Simulation summary

According to r2SCAN+D3(BJ), Ga substituting for Pt in PtSSe (P-3m1) (1 in 8) has a length of lattice vector a of 3.638 Å, a cell length c of 10.17 Å, a ⟨d⟩ from the doped site to its 6 NNs of 2.510 Å and a ΔV_atom/V_atom of -2.207 %.